Calculated properties

| Crystal | Symmetry | Case | Method | Remark | Work function Φ [eV] |
|---|---|---|---|---|---|
| TaRu$_2$(001) | I4$_1$/amd | thickness t = 12.0 Å | HSEsol | doubtful | 5.10 |